| Crystal | Space group | Method | Remark | Result |
|---|---|---|---|---|
| Rh<sub>6</sub>IrPd | C2/m | r²SCAN | - | wavelength (dip in reflectance) 400 nm; reflectance (dip in reflectance) 74 % |
| Sc<sub>4</sub>MgPdGa<sub>2</sub> | R-3m | r²SCAN | metallic, and in good metals electrons carry most of the heat | bulk over shear modulus 1.89; longitudinal sound speed 5.41 km/s; transverse sound speed 3.01 km/s; mean sound speed 3.35 km/s; Debye temperature 372 K; minimum lattice thermal conductivity 0.88 W/(m K) |
| K<sub>2</sub>TlNpO<sub>5</sub> | Immm | r²SCAN | - | calculated least direct gap with spin-orbit coupling 0.93 eV |
| ZnGa5 | P4/mmm | r²SCAN | - | permittivity at 633 nm (ε1) -62; permittivity at 633 nm (ε2) 18 |